| Crystal | Space group | Case | Theory | Remark | Result |
|---|---|---|---|---|---|
| rhombohedral Fe$_2$S$_3$O$_{12}$ | - | point defect Al$_{Fe}$ (site 2 of 2), 1 in 4 | PBE | doubtful: it includes the strain energy of another functional's geometry | energy of substitution -4.60 eV |
| KBi$_4$O$_6$I | P6/mmm, hexagonal | - | PBEsol | - | volume 25.3 Å3/atom |